| Crystal | System | Functional | Remark | Result |
|---|---|---|---|---|
| amorphous SiO2 with 4.1 OH per nm² | N atom (in a molecule with no bond to the surface; bonded to H, C and N; donating an H bond to O) of intact adsorbed 1,2,4-triazole, coverage 0.69 per nm² | PBEsol ΔSCF on r2SCAN+rVV10 geometries | not checked against measurements; one small patch, and a learned potential made the glass; the surface is metastable, as it has a lower form | core-level N 1s binding-energy shift (relative to N bonded to H, C and N in gaseous triazole) -0.32 eV |
| bare β-Si3N4(0001) | N atom (bonded to 2 C, and to Si of the surface) of intact adsorbed pyridine, coverage 0.67 per nm² | PBEsol ΔSCF on r2SCAN+rVV10 geometries | not checked against measurements; the surface is metastable, as it has a lower form | core-level N 1s binding-energy shift (relative to N bonded to 2 C in gaseous pyridine) -0.84 eV |